First-principles data

Within r²SCAN, Ba3SrLa4N4Se4 (P1) is found to have a density of 4.988 g/cm³, a mean distance to the nearest neighbour of 2.620 Å, a lattice constant a of 6.495 Å, a lattice constant b of 6.786 Å, a lattice constant c of 10.78 Å and a mean distance from Ba to its nearest neighbour of 2.830 Å.
YFe2Ge2 (I4/mmm) was studied in GGA-PBEsol, where its density equals 7.426 g/cm³, its mean distance to the nearest neighbour equals 2.461 Å and its mean distance from Fe to its 4 nearest neighbours equals 2.310 Å.
Within HSE06, ZnCd5SnO8 (Immm) is found to have a density of 7.229 g/cm³, a mean distance to the nearest neighbour of 2.164 Å, a lattice constant a of 6.561 Å, a lattice constant b of 6.620 Å, a lattice constant c of 9.247 Å and a mean distance from Cd to its 6 nearest neighbours of 2.351 Å.
Within r²SCAN, TiNb5Mo4Co2 (I4mm) is found to have a density of 8.923 g/cm³, a mean distance to the nearest neighbour of 2.716 Å, a lattice constant a of 4.494 Å, a lattice constant c of 18.69 Å, a mean distance from Ti to its 8 nearest neighbours of 2.711 Å and a mean distance from Nb to its 8 nearest neighbours of 2.739 Å.
Ca8Zn3CdSi4 (Pm-3m) was studied in r²SCAN, where its density equals 3.225 g/cm³, its mean distance to the nearest neighbour equals 3.125 Å, its lattice constant a equals 7.254 Å, its mean distance from Zn to its 8 nearest neighbours equals 3.130 Å and its mean distance from Cd to its 8 nearest neighbours equals 3.175 Å.
cesium lead iodide dibromide (Cmc2_1) was studied in r²SCAN, where its density equals 4.975 g/cm³, its mean distance to the nearest neighbour equals 3.178 Å, its lattice constant a equals 4.633 Å, its lattice constant b equals 15.70 Å, its lattice constant c equals 11.51 Å and its mean distance from I to its 2 nearest neighbours equals 3.239 Å.
Pd2Ge2S4TeSe (Cm) was studied in r2SCAN+rVV10, where its density equals 4.921 g/cm³, its mean distance to the nearest neighbour equals 2.307 Å, its lattice constant a equals 14.52 Å, its lattice constant b equals 3.536 Å, its lattice constant c equals 9.540 Å and its β of the conventional cell equals 107.3 °.
Cs2NaLaBr4Cl2 (I4/mmm) was studied in GGA-PBEsol, where its density equals 3.775 g/cm³, its mean distance to the nearest neighbour equals 3.021 Å, its lattice constant a equals 8.151 Å, its lattice constant c equals 10.84 Å, its mean distance from Cl to its 2 nearest neighbours equals 2.709 Å and its mean distance from Br to its 2 nearest neighbours equals 2.882 Å.
Within HSE06, Ba2RaAl3Si3H3 (R3) is found to have a density of 4.327 g/cm³, a mean distance to the nearest neighbour of 2.144 Å, a lattice constant a of 7.485 Å, a lattice constant c of 15.87 Å, a mean distance from Ra to its 3 nearest neighbours of 2.645 Å and a mean distance from Ba to its 3 nearest neighbours of 2.570 Å.
Hg2Zn3Se3STe (Pm) was studied in r²SCAN, where its density equals 6.378 g/cm³, its mean distance to the nearest neighbour equals 2.503 Å, its lattice constant a equals 7.221 Å, its lattice constant b equals 4.178 Å, its lattice constant c equals 17.32 Å and its β of the conventional cell equals 97.90 °.
Ba2SrZr2PbO9 (P-3m1) was studied in HSE06, where its density equals 6.707 g/cm³, its mean distance to the nearest neighbour equals 2.256 Å, its lattice constant a equals 5.931 Å, its lattice constant c equals 7.281 Å, its mean distance from Ba to its 12 nearest neighbours equals 2.977 Å and its mean distance from Sr to its 12 nearest neighbours equals 2.950 Å.
Within r²SCAN, ordered Cd0.5Hg0.5As2 (F222) is found to have a density of 6.583 g/cm³, a mean distance to the nearest neighbour of 2.536 Å, a mean distance from Cd to its 4 nearest neighbours of 2.736 Å and a mean distance from Hg to its 4 nearest neighbours of 2.740 Å.
Ti3MoCo2Ge3 (Amm2) was studied in r²SCAN, where its density equals 7.471 g/cm³, its mean distance to the nearest neighbour equals 2.455 Å, its lattice constant a equals 3.515 Å, its lattice constant b equals 10.95 Å, its lattice constant c equals 6.645 Å and its mean distance from Ge to its 9 nearest neighbours equals 2.552 Å.
Within r²SCAN, HfTi3In2Al2 (I4mm) is found to have a density of 6.943 g/cm³, a mean distance to the nearest neighbour of 2.854 Å, a lattice constant a of 4.142 Å, a lattice constant c of 16.89 Å, a mean distance from Ti to its 12 nearest neighbours of 2.942 Å and a mean distance from Hf to its 12 nearest neighbours of 2.972 Å.
Bi7SbO4S8 (I4mm) was studied in r2SCAN+D3(BJ), where its density equals 7.378 g/cm³, its mean distance to the nearest neighbour equals 2.467 Å, its lattice constant a equals 5.558 Å, its lattice constant c equals 27.76 Å, its mean distance from Bi to its 4 nearest neighbours equals 2.575 Å and its mean distance from Sb to its 4 nearest neighbours equals 2.196 Å.
Sc2Pd12BiSb (I4/mmm) was studied in r²SCAN, where its density equals 10.86 g/cm³, its mean distance to the nearest neighbour equals 2.786 Å, its lattice constant a equals 8.018 Å, its lattice constant c equals 8.079 Å, its mean distance from Sb to its 12 nearest neighbours equals 2.843 Å and its mean distance from Bi to its 12 nearest neighbours equals 2.884 Å.